Simulation summary

Task: estimate the r2SCAN result for Hf₈C₅ in R-3m.
Answer: density 12.48 g/cm³, energy above competing phases 26 meV/atom, cohesive energy 7.71 eV/atom and states at Fermi level 0.30 per eV per atom

Task: estimate the r2SCAN+rVV10 result for KGd₃S₄F₂ in P-3m1.
Answer: volume 22.4 Å³/atom

Q: What does r2SCAN give for Mn3Fe3Si2P in P-62m?
A: The bulk modulus is 182 GPa.

Task: estimate the r2SCAN+U result for Ba4La4Cu4Ti4O23 in P4/mmm.
Answer: volume 12.6 Å³/atom

Q: What does PBEsol give for the (10-10) surface of HgZr₄N₃ in P6₃/mmc?
A: The surface energy is 1.89 J/m2.

Q: What does r2SCAN+rVV10 give for Sn8Ge23TcTe32 in Cm?
A: The volume is 28.6 Å³/atom.

Task: estimate the r2SCAN result for Hf₂TaC₃ in Immm.
Answer: net magnetic moment 0.00 μB/atom

Q: What does r2SCAN+U+rVV10 give for the (201) surface of CaCu₄O₅ in Pmmn?
A: The surface energy is 1.03 J/m2.

Q: What does r2SCAN+rVV10 give for HfTe₄ in P4/nbm?
A: The volume is 30.8 Å³/atom.

Task: estimate the r2SCAN, against HSE06's band edges result for the point defect Be_Al in Na₂Ag₂GaAl₃O₈ in P1.
Answer: defect's acceptor level, above the valence-band top 1.52 eV and defect's deepest level, from the nearer band edge 1.52 eV

Q: What does learned potential, on a structure that it relaxed and DFT didn't give for the (112) surface of Y₂Ge₅ in Pmmn (slab: large)?
A: The adsorption energy of O by a learned potential, on a structure that it relaxed and DFT didn't is -1.06 eV.

Q: What does HSE06+D3 give for CaIn₂P₂ in P-6m2?
A: The computed band gap is 0.80 eV.

Q: What does r2SCAN give for Ba₂HfSiO₆ in Fm-3m?
A: The computed least direct gap is 4.64 eV.

Q: What does r2SCAN+rVV10 give for the (120) surface of ordered AlSb₀.₅As₀.₅ in Pmn2₁?
A: The surface energy is 0.71 J/m2.

Q: What does r2SCAN+rVV10 give for ordered Sn₀.₅Ge₀.₅F₂ in Aem2?
A: The net magnetic moment is 0.00 μB/atom.

Task: estimate the RPBE result for the (001) surface of Ru₅Os₃PdPt in Pm (remark: relaxed again to a volume 8% larger than its try's).
Answer: adsorption energy of H by RPBE -0.17 eV

Task: estimate the r2SCAN+rVV10 result for AuAl3P2Te2 in P-4m2.
Answer: formation energy -0.46 eV/atom

Q: What does HSE06 give for Ca₄TeO₇ in P2₁?
A: The volume is 13.6 Å³/atom.

Task: estimate the r2SCAN result for Ta3SbSe6 in P6322.
Answer: bulk modulus 65 GPa

Q: What does r2SCAN give for the (001) surface of RhCdSn in P4/nmm?
A: The adsorption energy of H by r2SCAN is 0.08 eV, the adsorption energy of S by r2SCAN is -0.84 eV and the adsorption energy of H less that of S by r2SCAN is 0.92 eV.

Q: What does r2SCAN give for Zr₈Ru₇OsTe₈ in F-43m?
A: The formation energy is -0.79 eV/atom.

Q: What does r2SCAN give for Cd₁₄O(BO₃)₈ in P1?
A: The shear modulus is 35 GPa and the Young's modulus is 93 GPa.

Task: estimate the r2SCAN+U result for Ti₈O₁₃ in R-3.
Answer: density 3.88 g/cm³ and energy above competing phases 36 meV/atom

Q: What does HSE06 give for Na₂B₇C₂N₄H₃ in Pm?
A: The net magnetic moment is 0.00 μB/atom.

Q: What does r2SCAN give for Ti4Au4N3 in P4/mmm?
A: The bulk modulus is 155 GPa.

Q: What does HSE06 give for Cu₂Mo₄O₁₃ in P-1?
A: The computed least direct gap is 1.77 eV.

Q: What does HSE06 give for Mg₂CdAs₂ in P-3m1?
A: The computed least direct gap is 1.09 eV and the computed band gap with spin-orbit coupling is 0.79 eV.

Q: What does r2SCAN give for Ti₂GeO₆ in Ibam?
A: The density is 2.83 g/cm³, the energy above competing phases is 119 meV/atom and the cohesive energy is 6.07 eV/atom.

Task: estimate the r2SCAN result for CdCl2 in P42/mnm.
Answer: formation energy -1.35 eV/atom
In the lab, CdCl2 (C19, R-3m) shows a formation enthalpy of -1.353 eV/atom (298.15 K).

Q: What does r2SCAN give for Dy₃Ni₁₃B₂ in P6/mmm?
A: The bulk modulus is 172 GPa.

Q: What does r2SCAN give for Sc₂Si₂O₇ in P4₁2₁2?
A: The bulk modulus is 182 GPa.

Q: What does r2SCAN give for Na₂HgGeO₄ in Pmn2₁?
A: The electronic permittivity by r2SCAN is 3.51.